Task: estimate the DFT-PBEsol result for neutral antisite S on the Se sublattice in Zn₃CdS₃Se (Cm) (32-atom simulation cell).
Answer: computed maximum bandgap in the neighbourhood of the Fermi energy 1.507 eV and computed ε(lowest unoccupied) − ε(highest occupied) 1.507 eV

Q: What does DFT-HSE06 give for P substituting for O (site 2 of 3) in double perovskite calcium orthotellurate (1 in every 24 substituted)?
A: The computed maximum bandgap in the neighbourhood of the Fermi energy is 1.994 eV, the computed ε(lowest unoccupied) − ε(highest occupied) is 1.664 eV, the net magnetic moment of the simulation cell (spin only) is 1 μB and the maximum site-projected spin moment is 0.458 μB.

Task: estimate the DFT-r2SCAN result for BaHOBr (Pnma).
Answer: computed maximum bandgap in the neighbourhood of the Fermi energy 5.064 eV and computed ε(lowest unoccupied) − ε(highest occupied) 5.064 eV

Task: estimate the HSE06+D3(BJ) result for gallium monochloride (GaCl) (C2/m).
Answer: computed maximum bandgap in the neighbourhood of the Fermi energy 1.267 eV and computed ε(lowest unoccupied) − ε(highest occupied) 1.267 eV